MgPb<sub>4</sub>Se<sub>3</sub>Te<sub>2</sub> in Cm; DFT (PBE); average nearest-neighbor distance around Pb (CN = 6) 3.176 angstrom
Ba<sub>4</sub>SnPbO<sub>8</sub> in P2/m; DFT (PBE); average nearest-neighbor distance around Pb (CN = 6) 2.281 angstrom; average nearest-neighbor distance around Sn (CN = 6) 2.204 angstrom
SnPb2CdZnSe5 in Cm; DFT (PBE); average nearest-neighbor distance around Pb (CN = 6) 3.105 angstrom; average nearest-neighbor distance around Sn (CN = 6) 3.081 angstrom